Calculated properties

AlFe14Si (space group P4/mmm) by r²SCAN => density of states within about 0.4 eV of the Fermi energy 0.581 states/eV per atom, DOS spin polarization near E_F -38.97 %, max. atomic spin moment m_s 2.801 Bohr magnetons
Mn5Si3-type Zr5Si3 (space group P63/mcm), substitutional Pb on the Si site (PbSi), 5.56% Pb doping by DFT-LDA => density of states within about 0.4 eV of the Fermi energy 0.546 states/eV per atom
Fe3Ge (space group Fm-3m), substitutional Ni on the Ge site (NiGe), 1 out of 8 by OFR2 => density of states within about 0.4 eV of the Fermi energy 0.923 states/eV per atom, DOS spin polarization near E_F -42.26 %, net spin magnetic moment per cell 53.43 Bohr magnetons, max. atomic spin moment m_s 2.550 Bohr magnetons
Mo3Ti4 (space group C2/m) by r²SCAN => density of states within about 0.4 eV of the Fermi energy 1.393 states/eV per atom